Simulation summary

LAK on r2SCAN geometries run on InAlP2 (P-4m2) with Ge on 3.12% of the Al sites (3.4×10²⁰ cm⁻³), ordered alloy, periodic array of neutral dopants, at the undoped r2SCAN lattice, no spin-orbit coupling (remark: not checked against measurements) finished: VBM energy of the doped crystal relative to the pristine VBM, after alignment at the host cores = -0.007 eV, retained spectral weight at the valence band maximum (VBM) = 100 %, atom-projected weight of Ge at the valence band edge EV = 0.2 %, spin splitting at the top of the valence band (E_minority − E_majority) = 0.008 eV, change in CBM energy due to doping, with the host atom cores as reference = -0.011 eV, retained spectral weight at the conduction band minimum (CBM) = 100 %
r2SCAN on r2SCAN+rVV10 geometries run on 2H-MoS2:I (P63/mmc, 6.25% S-site substitution, [I] = 2.3×10²¹ cm⁻³), bulk layered structure, periodically repeated neutral impurities, r2SCAN+rVV10 lattice of the pure host, spin-orbit coupling not included (remark: not checked against measurements; its carriers are neither clearly free nor bound) finished: VBM energy of the doped crystal relative to the pristine VBM, after alignment at the host cores = 0.010 eV, retained spectral weight at the valence band maximum (VBM) = 93 %, atom-projected weight of I at the valence band edge EV = 0.4 %, change in CBM energy due to doping, with the host atom cores as reference = -0.210 eV, retained spectral weight at the conduction band minimum (CBM) = 86 %, I character of the CBM = 5.1 %
LAK on r2SCAN geometries run on InAlP2 (P-4m2) with Sn on 3.12% of the In sites (3.4×10²⁰ cm⁻³), ordered alloy, periodic array of neutral dopants, at the undoped r2SCAN lattice, no spin-orbit coupling (remark: not checked against measurements; its carriers are neither clearly free nor bound) finished: VBM energy of the doped crystal relative to the pristine VBM, after alignment at the host cores = -0.014 eV, retained spectral weight at the valence band maximum (VBM) = 99 %, atom-projected weight of Sn at the valence band edge EV = 0.3 %, spin splitting at the top of the valence band (E_minority − E_majority) = 0.004 eV, change in CBM energy due to doping, with the host atom cores as reference = -0.034 eV, retained spectral weight at the conduction band minimum (CBM) = 98 %
LAK on r2SCAN geometries run on monoclinic β-Ga2O3 (C2/m) with 4.17% of the Ga atoms replaced by Te (1.6×10²¹ cm⁻³), periodic neutral impurity centers of C1h symmetry, 6 O in the first coordination shell, pristine r2SCAN lattice vectors, non-SOC calculation (remark: not checked against measurements; another form is close in energy, and other methods may prefer it) finished: VBM energy of the doped crystal relative to the pristine VBM, after alignment at the host cores = -0.032 eV, retained spectral weight at the valence band maximum (VBM) = 93 %, atom-projected weight of Te at the valence band edge EV = 0.1 %, spin splitting at the top of the valence band (E_minority − E_majority) = 0.013 eV
HSE06 on r2SCAN+rVV10 geometries run on S-site-doped 2H-MoS2 (P63/mmc) with an atomic ratio Se/(S + Se) of 2.08% (7.7×10²⁰ cm⁻³), bulk layered structure, periodically repeated neutral impurities, r2SCAN+rVV10 lattice of the pure host, spin-orbit coupling not included (remark: not checked against measurements) finished: VBM energy of the doped crystal relative to the pristine VBM, after alignment at the host cores = 0.000 eV, retained spectral weight at the valence band maximum (VBM) = 100 %, atom-projected weight of Se at the valence band edge EV = 0.5 %, change in CBM energy due to doping, with the host atom cores as reference = -0.012 eV, retained spectral weight at the conduction band minimum (CBM) = 97 %, Se character of the CBM = 1.3 %
r2SCAN run on GaN (P63mc) with Mn on 2.78% of the Ga sites (1.2×10²¹ cm⁻³), periodic array of neutral dopants, at the undoped r2SCAN lattice, site symmetry 3m, no spin-orbit coupling (remark: not checked against measurements) finished: VBM energy of the doped crystal relative to the pristine VBM, after alignment at the host cores = -0.081 eV, retained spectral weight at the valence band maximum (VBM) = 80 %, atom-projected weight of Mn at the valence band edge EV = 1.6 %, spin splitting at the top of the valence band (E_minority − E_majority) = 0.050 eV, change in CBM energy due to doping, with the host atom cores as reference = 0.052 eV, retained spectral weight at the conduction band minimum (CBM) = 99 %
LAK on r2SCAN geometries run on InSb (F-43m) with Sc on 3.12% of the In sites (4.5×10²⁰ cm⁻³), periodic array of neutral dopants, at the undoped r2SCAN+rVV10 lattice, no spin-orbit coupling (remark: not checked against measurements) finished: VBM energy of the doped crystal relative to the pristine VBM, after alignment at the host cores = -0.075 eV, retained spectral weight at the valence band maximum (VBM) = 94 %, atom-projected weight of Sc at the valence band edge EV = 3.3 %, change in CBM energy due to doping, with the host atom cores as reference = 0.082 eV, retained spectral weight at the conduction band minimum (CBM) = 93 %, Sc character of the CBM = 0.3 %
TASK on r2SCAN geometries run on Be-doped BP (F-43m, 6.7×10²⁰ cm⁻³, 1.56% of B sites substituted), periodic charge-neutral doping, pristine r2SCAN lattice constants, SOC not included (remark: not checked against measurements) finished: VBM energy of the doped crystal relative to the pristine VBM, after alignment at the host cores = 0.107 eV, retained spectral weight at the valence band maximum (VBM) = 94 %, atom-projected weight of Be at the valence band edge EV = 1.9 %, change in CBM energy due to doping, with the host atom cores as reference = 0.047 eV, retained spectral weight at the conduction band minimum (CBM) = 99 %, Be character of the CBM = 0.3 %
HSE06 on r2SCAN+rVV10 geometries run on 2H-WSe2:Sb (P63/mmc, 6.25% Se-site substitution, [Sb] = 2.0×10²¹ cm⁻³), bulk layered structure, periodically repeated neutral impurities, r2SCAN+rVV10 lattice of the pure host, spin-orbit coupling not included (remark: not checked against measurements) finished: VBM energy of the doped crystal relative to the pristine VBM, after alignment at the host cores = 0.183 eV, retained spectral weight at the valence band maximum (VBM) = 95 %, atom-projected weight of Sb at the valence band edge EV = 5.8 %, change in CBM energy due to doping, with the host atom cores as reference = 0.026 eV, retained spectral weight at the conduction band minimum (CBM) = 96 %, Sb character of the CBM = 3.5 %
LAK on r2SCAN geometries run on As-doped Si3Ge (P-4m2, 1.04% of Si sites substituted, 3.8×10²⁰ cm⁻³), ordered alloy, periodic neutral dopants, site beside 2 Si and 2 Ge, undoped r2SCAN lattice, site symmetry mm2, no SOC (remark: not checked against measurements; another form is close in energy, and other methods may prefer it) finished: VBM energy of the doped crystal relative to the pristine VBM, after alignment at the host cores = -0.025 eV, retained spectral weight at the valence band maximum (VBM) = 99 %, atom-projected weight of As at the valence band edge EV = 0.6 %, change in CBM energy due to doping, with the host atom cores as reference = -0.030 eV, retained spectral weight at the conduction band minimum (CBM) = 99 %, As character of the CBM = 1.3 %
TASK on r2SCAN geometries run on Sn-doped anatase TiO2 (I41/amd) with 6.25% of the Ti sites substituted (1.8×10²¹ cm⁻³), periodic charge-neutral doping, pristine r2SCAN lattice constants, SOC not included (remark: not checked against measurements) finished: VBM energy of the doped crystal relative to the pristine VBM, after alignment at the host cores = -0.014 eV, retained spectral weight at the valence band maximum (VBM) = 99 %, atom-projected weight of Sn at the valence band edge EV = 0.1 %, change in CBM energy due to doping, with the host atom cores as reference = 0.067 eV, retained spectral weight at the conduction band minimum (CBM) = 84 %, Sn character of the CBM = 0.0 %
TASK on r2SCAN geometries run on Cl-substituted α-Ga2O3 (R-3c) ([Cl] = 1.3×10²¹ cm⁻³, 2.08% of O sites), periodic charge-neutral doping, pristine r2SCAN lattice constants, SOC not included (remark: not checked against measurements) finished: VBM energy of the doped crystal relative to the pristine VBM, after alignment at the host cores = -0.019 eV, retained spectral weight at the valence band maximum (VBM) = 96 %, atom-projected weight of Cl at the valence band edge EV = 1.7 %, change in CBM energy due to doping, with the host atom cores as reference = -0.016 eV, retained spectral weight at the conduction band minimum (CBM) = 98 %, Cl character of the CBM = 0.9 %
LAK on r2SCAN geometries run on S-doped GaSb (F-43m, 5.5×10²⁰ cm⁻³, 3.12% of Sb sites substituted), ordered neutral dopants, r2SCAN+rVV10 lattice parameters of the pristine host, spin-orbit coupling neglected (remark: not checked against measurements) finished: VBM energy of the doped crystal relative to the pristine VBM, after alignment at the host cores = -0.083 eV, retained spectral weight at the valence band maximum (VBM) = 95 %, atom-projected weight of S at the valence band edge EV = 1.0 %, change in CBM energy due to doping, with the host atom cores as reference = -0.178 eV, retained spectral weight at the conduction band minimum (CBM) = 94 %, S character of the CBM = 2.3 %
r2SCAN run on sulfur-doped GaAlAs2 (P-4m2) with [S_As] = 1.4×10²¹ cm⁻³ (6.25% of that sublattice), non-SOC calculation, ordered alloy host at its undoped r2SCAN lattice constants, periodic neutral impurity array (remark: not checked against measurements) finished: VBM energy of the doped crystal relative to the pristine VBM, after alignment at the host cores = -0.130 eV, retained spectral weight at the valence band maximum (VBM) = 94 %, atom-projected weight of S at the valence band edge EV = 2.1 %, change in CBM energy due to doping, with the host atom cores as reference = -0.140 eV, retained spectral weight at the conduction band minimum (CBM) = 96 %, S character of the CBM = 3.2 %
LAK on r2SCAN geometries run on silicon-doped anatase TiO2 (I41/amd), 3.12% Ti-site substitution, 9.1×10²⁰ cm⁻³, periodic charge-neutral doping, pristine r2SCAN lattice constants, SOC not included (remark: not checked against measurements) finished: VBM energy of the doped crystal relative to the pristine VBM, after alignment at the host cores = 0.025 eV, retained spectral weight at the valence band maximum (VBM) = 98 %, atom-projected weight of Si at the valence band edge EV = 0.0 %, change in CBM energy due to doping, with the host atom cores as reference = 0.036 eV, retained spectral weight at the conduction band minimum (CBM) = 95 %, Si character of the CBM = 0.0 %
TASK on r2SCAN geometries run on F-43m phase of BP with Mg-for-B substitution at 6.25% of the B positions (doping level 2.7×10²¹ cm⁻³), periodic charge-neutral doping, pristine r2SCAN lattice constants, SOC not included (remark: not checked against measurements) finished: VBM energy of the doped crystal relative to the pristine VBM, after alignment at the host cores = 0.548 eV, retained spectral weight at the valence band maximum (VBM) = 71 %, atom-projected weight of Mg at the valence band edge EV = 2.7 %, change in CBM energy due to doping, with the host atom cores as reference = 0.225 eV, retained spectral weight at the conduction band minimum (CBM) = 88 %, Mg character of the CBM = 1.4 %
LAK on r2SCAN geometries run on S-doped Si3Ge (P-4m2, 6.25% of Ge sites substituted, 7.5×10²⁰ cm⁻³), non-SOC calculation, ordered alloy host at its undoped r2SCAN lattice constants, periodic neutral impurity array (remark: not checked against measurements; its carriers are neither clearly free nor bound) finished: VBM energy of the doped crystal relative to the pristine VBM, after alignment at the host cores = -0.104 eV, retained spectral weight at the valence band maximum (VBM) = 95 %, atom-projected weight of S at the valence band edge EV = 1.6 %
HSE06 on r2SCAN geometries run on AlAs (F-43m) with C on 3.12% of the As sites (6.8×10²⁰ cm⁻³), periodic array of neutral dopants, at the undoped r2SCAN lattice, no spin-orbit coupling (remark: not checked against measurements) finished: VBM energy of the doped crystal relative to the pristine VBM, after alignment at the host cores = 0.086 eV, retained spectral weight at the valence band maximum (VBM) = 98 %, atom-projected weight of C at the valence band edge EV = 1.5 %, change in CBM energy due to doping, with the host atom cores as reference = 0.033 eV, retained spectral weight at the conduction band minimum (CBM) = 97 %, C character of the CBM = 1.3 %
r2SCAN run on AlN:Ge (P63mc, [Ge] = 1.3×10²¹ cm⁻³, 2.78% of Al sites), periodic charge-neutral doping, pristine r2SCAN lattice constants, SOC not included (remark: not checked against measurements) finished: VBM energy of the doped crystal relative to the pristine VBM, after alignment at the host cores = -0.004 eV, retained spectral weight at the valence band maximum (VBM) = 96 %, atom-projected weight of Ge at the valence band edge EV = 0.7 %, spin splitting at the top of the valence band (E_minority − E_majority) = 0.038 eV
TASK on r2SCAN geometries run on MgZnO2 (Pmc2₁) with 6.25% Sn substitution for Zn (1.3×10²¹ cm⁻³), non-SOC calculation, ordered alloy host at its undoped r2SCAN lattice constants, periodic neutral impurity array (remark: not checked against measurements) finished: VBM energy of the doped crystal relative to the pristine VBM, after alignment at the host cores = -0.023 eV, retained spectral weight at the valence band maximum (VBM) = 87 %, atom-projected weight of Sn at the valence band edge EV = 0.0 %
TASK on r2SCAN+rVV10 geometries run on HfS2 (P-3m1) with P on 1.04% of the S sites (3.1×10²⁰ cm⁻³), bulk layered structure, periodically repeated neutral impurities, r2SCAN+rVV10 lattice of the pure host, spin-orbit coupling not included (remark: not checked against measurements) finished: VBM energy of the doped crystal relative to the pristine VBM, after alignment at the host cores = 0.024 eV, retained spectral weight at the valence band maximum (VBM) = 59 %, atom-projected weight of P at the valence band edge EV = 7.0 %, spin splitting at the top of the valence band (E_minority − E_majority) = -0.042 eV, change in CBM energy due to doping, with the host atom cores as reference = 0.009 eV, retained spectral weight at the conduction band minimum (CBM) = 100 %
r2SCAN run on cubic SrTiO3 (Pm-3m) doped with Hf on 12.5% of the Ti sites (2.1×10²¹ cm⁻³), periodic charge-neutral doping, pristine r2SCAN lattice constants, SOC not included (remark: not checked against measurements; forms that distort the whole host were lower) finished: VBM energy of the doped crystal relative to the pristine VBM, after alignment at the host cores = -0.049 eV, retained spectral weight at the valence band maximum (VBM) = 100 %, atom-projected weight of Hf at the valence band edge EV = 0.0 %, change in CBM energy due to doping, with the host atom cores as reference = 0.053 eV, retained spectral weight at the conduction band minimum (CBM) = 72 %, Hf character of the CBM = 0.5 %
HSE06 on r2SCAN+rVV10 geometries run on Te-site-doped 2H-MoTe2 (P63/mmc) with an atomic ratio Si/(Te + Si) of 2.08% (5.4×10²⁰ cm⁻³), bulk layered structure, periodically repeated neutral impurities, r2SCAN+rVV10 lattice of the pure host, spin-orbit coupling not included (remark: not checked against measurements) finished: VBM energy of the doped crystal relative to the pristine VBM, after alignment at the host cores = -0.020 eV, retained spectral weight at the valence band maximum (VBM) = 95 %, atom-projected weight of Si at the valence band edge EV = 0.1 %, change in CBM energy due to doping, with the host atom cores as reference = 0.004 eV, retained spectral weight at the conduction band minimum (CBM) = 93 %, Si character of the CBM = 0.2 %
r2SCAN run on c-Ge (Fd-3m) at a substitutional Zn doping level of 3.4×10²⁰ cm⁻³ (atomic fraction 0.781%), neutral dopants on a regular lattice, r2SCAN cell of the dopant-free crystal, SOC off, L valley used for the CBM (remark: not checked against measurements) finished: VBM energy of the doped crystal relative to the pristine VBM, after alignment at the host cores = 0.127 eV, retained spectral weight at the valence band maximum (VBM) = 89 %, atom-projected weight of Zn at the valence band edge EV = 3.0 %, change in CBM energy due to doping, with the host atom cores as reference = 0.041 eV, retained spectral weight at the conduction band minimum (CBM) = 97 %, Zn character of the CBM = 0.2 %
LAK on r2SCAN geometries run on InP (F-43m) with Ga on 3.12% of the In sites (6.1×10²⁰ cm⁻³), periodic array of neutral dopants, at the undoped r2SCAN+rVV10 lattice, no spin-orbit coupling (remark: not checked against measurements) finished: VBM energy of the doped crystal relative to the pristine VBM, after alignment at the host cores = -0.005 eV, retained spectral weight at the valence band maximum (VBM) = 99 %, atom-projected weight of Ga at the valence band edge EV = 0.5 %, change in CBM energy due to doping, with the host atom cores as reference = -0.035 eV, retained spectral weight at the conduction band minimum (CBM) = 98 %, Ga character of the CBM = 2.4 %
LAK on r2SCAN geometries run on GaN (P63mc) with Hf on 2.78% of the Ga sites (1.2×10²¹ cm⁻³), periodic array of neutral dopants, at the undoped r2SCAN lattice, no spin-orbit coupling (remark: not checked against measurements) finished: VBM energy of the doped crystal relative to the pristine VBM, after alignment at the host cores = -0.072 eV, retained spectral weight at the valence band maximum (VBM) = 92 %, atom-projected weight of Hf at the valence band edge EV = 0.4 %, change in CBM energy due to doping, with the host atom cores as reference = -0.022 eV, retained spectral weight at the conduction band minimum (CBM) = 99 %, Hf character of the CBM = 0.7 %
LAK on r2SCAN geometries run on 4H-SiC (P63mc) at a substitutional V doping level of 7.6×10²⁰/cm³ (1.56% of Si lattice sites), periodically repeated neutral dopants, k site coordinated by 4 C, r2SCAN lattice constants of the pristine host, site symmetry m, no SOC (remark: not checked against measurements; another form is close in energy, and other methods may prefer it) finished: VBM energy of the doped crystal relative to the pristine VBM, after alignment at the host cores = -0.050 eV, retained spectral weight at the valence band maximum (VBM) = 96 %, atom-projected weight of V at the valence band edge EV = 1.0 %, spin splitting at the top of the valence band (E_minority − E_majority) = 0.003 eV, change in CBM energy due to doping, with the host atom cores as reference = -0.041 eV, retained spectral weight at the conduction band minimum (CBM) = 65 %
LAK on r2SCAN geometries run on Si-doped GaSb (F-43m, 2.7×10²⁰ cm⁻³, 1.56% of Ga sites substituted), ordered neutral dopants, r2SCAN+rVV10 lattice parameters of the pristine host, spin-orbit coupling neglected (remark: not checked against measurements) finished: VBM energy of the doped crystal relative to the pristine VBM, after alignment at the host cores = -0.026 eV, retained spectral weight at the valence band maximum (VBM) = 99 %, atom-projected weight of Si at the valence band edge EV = 0.1 %, change in CBM energy due to doping, with the host atom cores as reference = -0.116 eV, retained spectral weight at the conduction band minimum (CBM) = 61 %, Si character of the CBM = 5.5 %
TASK on r2SCAN geometries run on Zn2SnO4 (P4122) with H at 1.56% of the O positions and a dopant density of 7.7×10^20 cm^-3, neutral dopants in a periodic cell, adjacent to 3 Zn and 1 Sn, pure-host r2SCAN lattice, point group 1 at the site, spin-orbit coupling excluded (remark: not checked against measurements) finished: VBM energy of the doped crystal relative to the pristine VBM, after alignment at the host cores = -0.020 eV, retained spectral weight at the valence band maximum (VBM) = 94 %, atom-projected weight of H at the valence band edge EV = 0.0 %, change in CBM energy due to doping, with the host atom cores as reference = 0.071 eV, retained spectral weight at the conduction band minimum (CBM) = 97 %, H character of the CBM = 1.1 %
LAK on r2SCAN+rVV10 geometries run on 2H-WSe2 (P63/mmc) with Hf on 4.17% of the W sites (6.7×10²⁰ cm⁻³), bulk layered crystal, periodic array of neutral dopants, at the undoped r2SCAN+rVV10 lattice, no spin-orbit coupling (remark: not checked against measurements) finished: VBM energy of the doped crystal relative to the pristine VBM, after alignment at the host cores = 0.142 eV, retained spectral weight at the valence band maximum (VBM) = 86 %, atom-projected weight of Hf at the valence band edge EV = 3.8 %, change in CBM energy due to doping, with the host atom cores as reference = 0.050 eV, retained spectral weight at the conduction band minimum (CBM) = 95 %, Hf character of the CBM = 0.4 %
LAK on r2SCAN geometries run on Pb-doped InAs (F-43m, 5.6×10²⁰ cm⁻³, 3.12% of In sites substituted), ordered neutral dopants, r2SCAN+rVV10 lattice parameters of the pristine host, spin-orbit coupling neglected (remark: not checked against measurements; its carriers are neither clearly free nor bound) finished: VBM energy of the doped crystal relative to the pristine VBM, after alignment at the host cores = -0.008 eV, retained spectral weight at the valence band maximum (VBM) = 99 %, atom-projected weight of Pb at the valence band edge EV = 0.8 %, spin splitting at the top of the valence band (E_minority − E_majority) = 0.019 eV
TASK on r2SCAN geometries run on germanium-doped anatase TiO2 (I41/amd), 3.12% Ti-site substitution, 9.1×10²⁰ cm⁻³, periodic charge-neutral doping, pristine r2SCAN lattice constants, SOC not included (remark: not checked against measurements) finished: VBM energy of the doped crystal relative to the pristine VBM, after alignment at the host cores = 0.004 eV, retained spectral weight at the valence band maximum (VBM) = 99 %, atom-projected weight of Ge at the valence band edge EV = 0.0 %, change in CBM energy due to doping, with the host atom cores as reference = 0.042 eV, retained spectral weight at the conduction band minimum (CBM) = 94 %, Ge character of the CBM = 0.0 %